* monoclinic hafnium(IV) oxide, F interstitial defect adjacent to La incorporated on the Hf sublattice (F_i–La_Hf), q = -2: r2SCAN (remark: such values missed their lab check) O 1s binding energy shift relative to defect-free bulk in the initial-state approximation (single atom 4.0 Å from the defect centre) -0.55 eV
* hafnium zirconate in Pc, O vacancy adjacent to W incorporated on the Hf sublattice (V_O–W_Hf), polar orthorhombic phase, alternating Hf/Zr (001) layers, charge state +2, O site coordinated by 2 Hf (2.13–2.25 Å) and 2 Zr (2.13–2.26 Å): r2SCAN (remark: such values missed their lab check; the ground state's spin is unsure) initial-state O 1s BE shift vs. pristine bulk (one atom at 2.0 Å from the defect center, lower-valued of 2 distinct environments there) 0.59 eV, initial-state ΔE_B(O 1s) w.r.t. perfect crystal (one atom at r = 2.0 Å from defect center, higher-valued of 2 site types at this r) 0.90 eV, O 1s binding energy shift relative to defect-free bulk in the initial-state approximation (single atom 2.1 Å from the defect centre) 0.83 eV, initial-state O 1s BE shift vs. pristine bulk (one atom at 2.6 Å from the defect center, lower-valued of 2 distinct environments there) 0.81 eV, initial-state ΔE_B(O 1s) w.r.t. perfect crystal (one atom at r = 2.6 Å from defect center, higher-valued of 2 site types at this r) 1.42 eV, O 1s binding energy shift relative to defect-free bulk in the initial-state approximation (single atom 2.9 Å from the defect centre) 0.59 eV